Computed values

r²SCAN run on HfSi (Pnma), Hf on Si's site paired with one Si vacancy (remark: this method missed its lab check on diffusion in compounds; uses lower magnetic states in which it wasn't relaxed) finished: migration barrier (along a) = 3.58 eV, activation energy of diffusion, formation plus migration (along a, stoichiometric crystal at 300 °C) = 9.68 eV, migration barrier (along b) = 1.97 eV, activation energy of diffusion, formation plus migration (along b, stoichiometric crystal at 300 °C) = 8.08 eV, migration barrier (along c) = 3.58 eV, activation energy of diffusion, formation plus migration (along c, stoichiometric crystal at 300 °C) = 9.68 eV
RPBE run on Ti vacancy defect on the Mn₅Si₃-type Ti₅Si₃(0001) surface terminated by both Si and Ti atoms, most stable termination, unreconstructed (remark: the same calculation in r2SCAN missed its lab check on pure metals' adatoms; its lowest form is Si vacancy plus Si on Ti's site; uses lower magnetic states in which it wasn't relaxed) finished: migration barrier = 2.22 eV, activation energy of diffusion, formation plus migration (stoichiometric crystal at 300 °C) = 3.86 eV, migration barrier counted from the lowest metastable state on its path = 2.03 eV
HSE06 on r²SCAN geometries run on WC (P-6m2), Ag migration by the vacancy mechanism, on W's site, paired with a vacancy of W (remark: not checked against measurements; a hybrid on so coarse a k-mesh is unreliable in a metal; activation energies built on it missed their lab check) finished: migration barrier (within the (001) plane) = 4.48 eV
RPBE run on vacancy left by removing one Si atom from the Si-terminated (101̄2) surface of C40 TaSi₂, most stable termination, unreconstructed (remark: the same calculation in r2SCAN missed its lab check on pure metals' adatoms; uses lower magnetic states in which it wasn't relaxed; this ideal face wouldn't be stable in equilibrium) finished: migration barrier (along [010]) = 0.36 eV, activation energy of diffusion, formation plus migration (along [010], stoichiometric crystal at 300 °C) = 1.10 eV
PBEsol run on diffusion of the Ni vacancy along the Σ5 (310)[001] symmetric tilt grain boundary in CsCl-type NiAl (remark: not checked against measurements) finished: migration barrier (along [001]) = 1.23 eV, migration barrier (along [1-30]) = 2.25 eV, migration barrier in the easiest direction minus the bulk's = -1.41 eV, migration barrier in the easiest direction minus the bulk's, plus the segregation energy = -1.47 eV
HSE06 run on MgO (Fm-3m), H migration by the interstitial mechanism, path: the lowest for long-range travel, charge +1 (remark: not checked against measurements) finished: migration barrier = 0.36 eV
optB86b-vdW on r²SCAN geometries run on moly disilicide (I4/mmm), gold diffusing by the vacancy mechanism, substitutional on the Mo site, paired with V_Mo (remark: not checked against measurements; an upper bound; activation energies built on it missed their lab check) finished: migration barrier (within the (001) plane) = 5.84 eV, upper bound on the migration barrier (in all three dimensions) = 6.89 eV, top of the highest hop in which the guest moves (above the lowest guest-vacancy pair) = 2.22 eV
RPBE run on the Ru adatom on Ru/Si-terminated CsCl-type RuSi(211), ideal cut (remark: the same calculation in r2SCAN missed its lab check on pure metals' adatoms; its lowest form is Ru on Si's site plus Si adatom; uses lower magnetic states in which it wasn't relaxed; this ideal face wouldn't be stable in equilibrium) finished: migration barrier (along [01-1]) = 1.65 eV, activation energy of diffusion, formation plus migration (along [01-1], stoichiometric crystal at 300 °C) = 3.51 eV, migration barrier counted from the lowest metastable state on its path (along [01-1]) = 1.57 eV
RPBE run on diffusion of the Ru vacancy along the Σ5 (210)[001] symmetric tilt grain boundary in CsCl-type RuAl (remark: not checked against measurements) finished: migration barrier (along [001]) = 1.31 eV, migration barrier (along [1-20]) = 2.16 eV, migration barrier in the easiest direction minus the bulk's = -0.65 eV, migration barrier in the easiest direction minus the bulk's, plus the segregation energy = -1.11 eV
r²SCAN run on β-Ga2O3 (C2/m), H migration by the interstitial mechanism, path: the lowest for long-range travel along one line, charge +1 (remark: not checked against measurements) finished: migration barrier = 0.34 eV, migration volume (positive if pressure raises the barrier) = -2.6 Å³, slope of the migration barrier with tensile biaxial strain in the (001) plane = 18 meV/%, slope of the migration barrier with tensile strain under uniaxial stress along [100] = 8 meV/%
r²SCAN run on Si vacancy on the Si-terminated (001) surface of MnP-type RhSi, most stable termination, unreconstructed (remark: this method missed its lab check on pure metals' adatoms; this ideal face wouldn't be stable in equilibrium) finished: migration barrier (along [010]) = 0.93 eV
RPBE run on the Al adatom on Al/Sc-terminated L12 Al3Sc(211), ideal cut, lowest-energy termination (remark: the same calculation in r2SCAN missed its lab check on pure metals' adatoms) finished: migration barrier (along [01-1]) = 0.70 eV, activation energy of diffusion, formation plus migration (along [01-1], stoichiometric crystal at 300 °C) = 0.89 eV, migration barrier (across [01-1]) = 1.31 eV, activation energy of diffusion, formation plus migration (across [01-1], stoichiometric crystal at 300 °C) = 1.50 eV, migration barrier counted from the lowest metastable state on its path (across [01-1]) = 1.11 eV
RPBE run on Ag (Fm-3m), Co migration by the vacancy mechanism, path: the lowest for long-range travel, on Ag's site, paired with a vacancy of Ag finished: migration barrier = 0.66 eV
PBEsol run on isolated V adatom on C40-type VSi₂(101̄1) with Si termination, surface atoms displaced to the lowest-energy structure found in the as-cut cell (remark: the same calculation in r2SCAN missed its lab check on pure metals' adatoms; its lowest form is V on Si's site plus Si adatom; a lower path may exist; uses lower magnetic states in which it wasn't relaxed; this form of the face wouldn't be stable in equilibrium) finished: migration barrier (along [010]) = 1.37 eV, activation energy of diffusion, formation plus migration (along [010], stoichiometric crystal at 300 °C) = 2.48 eV, migration barrier counted from the lowest metastable state on its path (along [010]) = 1.29 eV, migration barrier (across [010]) = 1.41 eV, activation energy of diffusion, formation plus migration (across [010], stoichiometric crystal at 300 °C) = 2.52 eV, migration barrier counted from the lowest metastable state on its path (across [010]) = 1.41 eV
optB86b-vdW on r²SCAN geometries run on NiSi (Pnma), Al migration by the vacancy mechanism, on Si's site, paired with a vacancy of Si, axes b < a < c (remark: not checked against measurements; an upper bound; activation energies built on it missed their lab check) finished: migration barrier (along [010]) = 1.42 eV, upper bound on the migration barrier (in all three dimensions) = 1.55 eV, top of the highest hop in which the guest moves (above the lowest guest-vacancy pair) = 0.58 eV
PBEsol run on α-quartz silicon(IV) oxide (P3₂21), Heᵢ diffusion, path: the lowest for long-range travel along one line, charge 0 (remark: an unconfirmed saddle; not checked against measurements) finished: migration barrier = 0.21 eV, migration volume (positive if pressure raises the barrier) = 0.8 Å³, slope of the migration barrier with tensile biaxial strain in the (001) plane = -13 meV/%, slope of the migration barrier with tensile strain under uniaxial stress along [100] (minimum over orientations) = -27 meV/%, slope of the migration barrier with tensile strain under uniaxial stress along [100] (maximum over orientations) = 7 meV/%
RPBE run on cubic zirconium(III) nitride, Cᵢ diffusion, path: the lowest for long-range travel (remark: not checked against measurements) finished: migration barrier = 2.05 eV, migration volume (positive if pressure raises the barrier) = 0.9 Å³, slope of the migration barrier with tensile biaxial strain in the (001) plane = -20 meV/%, slope of the migration barrier with tensile strain under uniaxial stress along [100] = -8 meV/%
HSE06 on r²SCAN geometries run on HfN (Fm-3m), Si migration by the interstitial mechanism (remark: not checked against measurements; a hybrid on so coarse a k-mesh is unreliable in a metal) finished: migration barrier (in all three dimensions) = 3.53 eV
HSE06 run on 4H-carborundum (P6₃mc), Coᵢ diffusion, path: the lowest for long-range travel within one plane, charge +1 (remark: not checked against measurements) finished: migration barrier = 2.27 eV, migration volume (positive if pressure raises the barrier) = 6.1 Å³
optB86b-vdW on r²SCAN geometries run on Ta2C (P-3m1), Al migration by the interstitial mechanism (remark: not checked against measurements) finished: migration barrier (within the (001) plane) = 3.52 eV, upper bound on the migration barrier (in all three dimensions) = 4.19 eV, solution energy at the highest saddle (against bulk Al) = 8.69 eV
PBEsol run on alpha-titanium, vacancy-mediated rhenium diffusion on the titanium sublattice, path: the lowest for long-range travel within one plane finished: migration barrier = 0.76 eV
PBEsol run on Al vacancy on the Al-terminated (112) surface of D0_22 Al₃Hf, surface atoms displaced to the lowest-energy structure found in the as-cut cell (remark: the same calculation in r2SCAN missed its lab check on pure metals' adatoms; its lowest form is Hf vacancy plus Hf on Al's site) finished: migration barrier (along [11-1]) = 1.86 eV, activation energy of diffusion, formation plus migration (along [11-1], stoichiometric crystal at 300 °C) = 2.85 eV, migration barrier counted from the lowest metastable state on its path (along [11-1]) = 1.44 eV, migration barrier (across [11-1]) = 0.91 eV, activation energy of diffusion, formation plus migration (across [11-1], stoichiometric crystal at 300 °C) = 1.90 eV, migration barrier counted from the lowest metastable state on its path (across [11-1]) = 0.50 eV
optB86b-vdW on r²SCAN geometries run on titanium disilicide (Fddd), platinum diffusing by the vacancy mechanism, on the Si sublattice, in a pair with one Si vacancy, cell setting with a < b < c (remark: not checked against measurements; an upper bound; activation energies built on it missed their lab check) finished: migration barrier (along [1-10]) = 1.13 eV, upper bound on the migration barrier (in all three dimensions) = 1.22 eV, top of the highest hop in which the guest moves (above the lowest guest-vacancy pair) = 0.77 eV
PBEsol run on fcc copper, Bᵢ diffusion, path: the lowest for long-range travel finished: migration barrier = 0.95 eV
r²SCAN run on Al adatom on Al/Cu-terminated D513 Cu2Al3(11-20), ideal bulk termination (remark: this method missed its lab check on pure metals' adatoms; this ideal face wouldn't be stable in equilibrium) finished: migration barrier (along [001]) = 0.62 eV, migration barrier (across [001]) = 1.31 eV
RPBE run on extra Al atom adsorbed on the terminating Al/Rh layer of CsCl-type RhAl(110), ideal bulk termination (remark: the same calculation in r2SCAN missed its lab check on pure metals' adatoms) finished: migration barrier (along [001]) = 0.65 eV, activation energy of diffusion, formation plus migration (along [001], stoichiometric crystal at 300 °C) = 1.45 eV, migration barrier (across [001]) = 0.66 eV, activation energy of diffusion, formation plus migration (across [001], stoichiometric crystal at 300 °C) = 1.45 eV
HSE06 run on wurtzite zinc monoxide, Cuᵢ diffusion, path: the lowest for long-range travel within one plane, charge +1 (remark: not checked against measurements) finished: migration barrier = 0.36 eV
PBEsol run on diffusion of the O vacancy along the (01-12) twin boundary in corundum Al2O3, in the +2 charge state (remark: not checked against measurements; no finite-size charge correction) finished: migration barrier (along [2-1-10]) = 1.15 eV, migration barrier (along [01-1-1]) = 1.09 eV, migration barrier in the easiest direction minus the bulk's = -0.76 eV
PBEsol run on AlAu (P2₁/m), aluminum-on-gold-site plus gold monovacancy pair, β = 92° (remark: the same calculation in r2SCAN missed its lab check on diffusion in compounds; a lower path may exist) finished: migration barrier (along b) = 0.74 eV, activation energy of diffusion, formation plus migration (along b, stoichiometric crystal at 300 °C) = 2.46 eV, migration barrier counted from the lowest metastable state on its path (along b) = 0.65 eV
PBEsol run on Ru adatom on the mixed Al/Ru-terminated Ru₂Al₃(103) surface (Os₂Al₃ structure), most stable termination, unreconstructed (remark: the same calculation in r2SCAN missed its lab check on pure metals' adatoms; uses lower magnetic states in which it wasn't relaxed) finished: migration barrier (along [010]) = 1.36 eV, activation energy of diffusion, formation plus migration (along [010], stoichiometric crystal at 300 °C) = 2.44 eV
PBEsol run on the Mo adatom on Si-terminated A15 Mo3Si(210), ideal cut, lowest-energy termination (remark: the same calculation in r2SCAN missed its lab check on pure metals' adatoms; this ideal face wouldn't be stable in equilibrium) finished: migration barrier (along [001]) = 1.72 eV, activation energy of diffusion, formation plus migration (along [001], stoichiometric crystal at 300 °C) = 2.23 eV, migration barrier (across [001]) = 3.02 eV, activation energy of diffusion, formation plus migration (across [001], stoichiometric crystal at 300 °C) = 3.53 eV
r²SCAN run on bcc columbium, vacancy-mediated silicon diffusion on the niobium sublattice, path: the lowest for long-range travel (remark: an unconfirmed saddle) finished: migration barrier = 0.98 eV